Calculated properties

- Al₂TeO₆ (P3̄1m): DFT-r2SCAN calculated density 5.53 g/cm³, energy above the convex hull of competing phases 90 meV atom⁻¹, E_coh per atom 5.23 eV per atom
- Mg₄CuO₅ (I4/m): r2SCAN+U+rVV10 calculated density 4.31 g/cm³
- CuCoVO4(OH) (P212121): DFT-r2SCAN calculated density 4.55 g/cm³, energy above the convex hull of competing phases 49 meV atom⁻¹, E_coh per atom 4.90 eV per atom
- Ge₄Se₃S (R3m): r2SCAN+rVV10 calculated density 5.20 g/cm³, energy above the convex hull of competing phases 69 meV atom⁻¹, E_coh per atom 3.62 eV per atom
- CdHgMg₂ (Fm3̄m): DFT-r2SCAN calculated density 7.32 g/cm³, energy above the convex hull of competing phases 16 meV atom⁻¹, E_coh per atom 1.40 eV per atom, DOS at EF 0.30 per eV per atom
- SnGeSi₄ (P2/m): DFT-r2SCAN calculated density 3.60 g/cm³, energy above the convex hull of competing phases 79 meV atom⁻¹, E_coh per atom 4.22 eV per atom
- Li₃BC₂ (C2/m): vdW-DF-cx calculated density 1.60 g/cm³, energy above the convex hull of competing phases 62 meV atom⁻¹, DOS at EF 0.20 per eV per atom
- InGaP2 (Pna21): DFT-r2SCAN calculated density 4.48 g/cm³, energy above the convex hull of competing phases 17 meV atom⁻¹, E_coh per atom 3.44 eV per atom
- Ni₃CoFeGd (Amm2): DFT-r2SCAN calculated density 8.92 g/cm³, energy above the convex hull of competing phases 96 meV atom⁻¹, E_coh per atom 4.75 eV per atom, DOS at EF 0.62 per eV per atom
- AlMgLiF₆ (P312): DFT-r2SCAN calculated density 3.26 g/cm³, energy above the convex hull of competing phases 10 meV atom⁻¹, E_coh per atom 5.07 eV per atom
- Sn₂CdGeSe₄ (R3m): DFT-r2SCAN calculated density 5.62 g/cm³, energy above the convex hull of competing phases 75 meV atom⁻¹, E_coh per atom 3.10 eV per atom
- SbS₂ (P2₁/c): r2SCAN+rVV10 calculated density 4.35 g/cm³, energy above the convex hull of competing phases 70 meV atom⁻¹, E_coh per atom 3.18 eV per atom
- NaLiV2Mo2O12 (Cm): r2SCAN+rVV10 calculated density 3.97 g/cm³, energy above the convex hull of competing phases 15 meV atom⁻¹, E_coh per atom 5.61 eV per atom
- Mo₂Nb₃B₁₂ (R3̄m): DFT-r2SCAN calculated density 6.36 g/cm³, energy above the convex hull of competing phases 18 meV atom⁻¹, E_coh per atom 6.74 eV per atom, DOS at EF 0.24 per eV per atom
- Be₃MgTe₄ (Pmc2₁): r2SCAN+rVV10 calculated density 4.67 g/cm³, energy above the convex hull of competing phases 44 meV atom⁻¹, E_coh per atom 3.48 eV per atom
- GaCrSe2 (R-3m): DFT-r2SCAN calculated density 5.63 g/cm³, energy above the convex hull of competing phases 160 meV atom⁻¹, E_coh per atom 3.41 eV per atom, DOS at EF 0.31 per eV per atom
- SnGeF₆ (R3̄): r2SCAN+rVV10 calculated density 4.54 g/cm³, E_coh per atom 4.16 eV per atom
- Bi₂Cu₃La₃Sb₂ (I2₁3): DFT-r2SCAN calculated density 8.46 g/cm³, E_coh per atom 4.17 eV per atom
- ZrHfN₂ (R3̄m): DFT-r2SCAN calculated density 10.43 g/cm³, energy above the convex hull of competing phases 21 meV atom⁻¹, DOS at EF 0.16 per eV per atom
- V₂Ga₂PtTe₇ (P3m1): r2SCAN+D4 calculated density 6.63 g/cm³, energy above the convex hull of competing phases 31 meV atom⁻¹
- GaInLiGeAs (R3m): r2SCAN+rVV10 calculated density 5.23 g/cm³, energy above the convex hull of competing phases 38 meV atom⁻¹, E_coh per atom 3.21 eV per atom
- Sc₂SbTe (P4/mmm): r2SCAN+rVV10 calculated density 5.61 g/cm³, energy above the convex hull of competing phases 40 meV atom⁻¹, E_coh per atom 4.68 eV per atom, DOS at EF 0.47 per eV per atom
- PdRhMg₄ (F4̄3m): DFT-r2SCAN calculated density 4.77 g/cm³, energy above the convex hull of competing phases 9 meV atom⁻¹, E_coh per atom 3.20 eV per atom, DOS at EF 0.26 per eV per atom
- AuNiAgO₄ (P2/m): DFT-r2SCAN calculated density 6.96 g/cm³, energy above the convex hull of competing phases 69 meV atom⁻¹, E_coh per atom 3.64 eV per atom
- PtPd₃NaKSe₆ (P3m1): r2SCAN+rVV10 calculated density 6.11 g/cm³, energy above the convex hull of competing phases 15 meV atom⁻¹, E_coh per atom 3.78 eV per atom
- ScZnCsS₃ (Cmcm): r2SCAN+rVV10 calculated density 3.82 g/cm³, energy above the convex hull of competing phases -17 meV atom⁻¹, E_coh per atom 4.34 eV per atom
- CaCu3Se3 (P63/mmc): r2SCAN+rVV10 calculated density 5.62 g/cm³, energy above the convex hull of competing phases 62 meV atom⁻¹, E_coh per atom 3.97 eV per atom, DOS at EF 0.39 per eV per atom
- RbCrVO3F3 (Pnma): r2SCAN+U calculated density 3.88 g/cm³, energy above the convex hull of competing phases 9 meV atom⁻¹
- Au₃AgRb₃ (Cmcm): DFT-r2SCAN calculated density 7.15 g/cm³, energy above the convex hull of competing phases 31 meV atom⁻¹, E_coh per atom 2.44 eV per atom, DOS at EF 0.24 per eV per atom
- CdPdAs (I4/mmm): DFT-r2SCAN calculated density 8.61 g/cm³, E_coh per atom 3.00 eV per atom, DOS at EF 0.267 per eV per atom
- CaScC (R3m): DFT-r2SCAN calculated density 2.41 g/cm³, energy above the convex hull of competing phases 209 meV atom⁻¹, E_coh per atom 4.78 eV per atom, DOS at EF 0.38 per eV per atom
- Ta₃AlN₆ (Ia3̄): DFT-r2SCAN calculated density 9.77 g/cm³, energy above the convex hull of competing phases 89 meV atom⁻¹, E_coh per atom 6.88 eV per atom